Computed values

Formula & Space group & System & Method & Remark & Result \\
\hline
monoclinic HfO2 & P21/c, #14 & gold-on-hafnium substitution, charge +2, spin 1/2, about C1 symmetry, nucleus: O with 1 Au at 2.07 Å and 3 Hf at 2.23 to 2.54 Å, 2.55 Å from the atom with the most spin & PBEsol on HSE06 geometries & - & isotropic ¹⁷O hyperfine coupling a -7.78 MHz; axial ¹⁷O hyperfine coupling b (A∥ = a + 2b) -10.1 MHz; quadrupole coupling eQVzz/h of ¹⁷O -7.57 MHz; net spin on the atom (in its Voronoi cell) 0.065 electrons \\
the gas-phase reaction As(nPr)3 → AsH(nPr)2 + propene & - & - & CCSD(T)//PBE0-D3(BJ) & not checked against measurements & activation enthalpy at 298 K (one step) 264.1 kJ/mol \\